At the r2SCAN on HSE06 geometries level, a cadmium atom occupying a tin lattice site in cassiterite (tin dioxide) (charge -1, spin 1/2, about C2h symmetry, nucleus: Sn with 6 O at 2.01 to 2.08 Å, 3.63 Å from the atom with the most spin, mean of 4 alike) (remark: the isotropic part lacks core polarization) shows an isotropic ¹¹⁹Sn hyperfine coupling constant A_iso of 58.9 MHz and an anisotropic ¹¹⁹Sn hyperfine coupling constant b (A∥ = a + 2b) of -1.48 MHz.